Q: What does DFT (PBEsol) give for Ta₂V₃Al (P6₃/mmc, #194)?
A: The ΔHf is -0.16 eV atom⁻¹.

Task: estimate the Boltzmann equation in PET-MAD, on a structure that the potential relaxed and DFT didn't result for Os₃GaAlSi₃ (P-1, #2) (temperature: 300).
Answer: fractional contribution of the wave-like channel to κph at T = 300 K from the BTE using a machine-learning potential (MLP) 2.69 %, 4ph share of the total scattering rate of heat-carrying phonons at 300 K (phonon BTE with an ML potential) 2.6 %, phonon mean free path at which the normalized cumulative κL reaches 0.5 (BTE with an MLFF, T = 300 K) 69.9 nm, κ_lat (a axis, 300 K, MLIP-BTE) 9.07 W/m·K, κL along b at 300 K (BTE, MLIP) 8.50 W/m·K and c-axis κ_lat at 300 K from Boltzmann transport with a machine-learned force field 8.88 W/m·K

Task: estimate the DFT (r2SCAN) result for Dy₂PS (R-3m, #166).
Answer: mean atomic volume 21.9 Å^3/atom

Q: What does DFT (r2SCAN) give for Hf₃Ni₃Sb₄ (I-43d, #220)?
A: The bulk modulus B is 134 GPa.

Task: estimate the hybrid DFT (HSE06) result for NaNbO₂ (P-6m2, #187).
Answer: calculated band gap Eg 2.14 eV

Q: What does Boltzmann transport with scattering in proportion to the density of states (r2SCAN's bands fitted to HSE06's, with spin-orbit coupling) give for InSiTe3 (R-3) (temperature: 600, bands: hse06, doping: 19)?
A: The n-type Seebeck coefficient S (10¹⁹ cm⁻³, 600 K, DOS-proportional scattering) is -375 μV/K and the thermoelectric power for 10¹⁹ holes/cm³ at 600 K in the DOS scattering model is 297 μV/K.

Task: estimate the DFT (r2SCAN) result for LiBa₃GaP₂H₂S (Pmm2, #25).
Answer: ΔHf -1.12 eV atom⁻¹

Task: estimate the DFT (r2SCAN) result for Rb3Y2ScSe2S4 (P-3m1).
Answer: ΔHf -2.06 eV atom⁻¹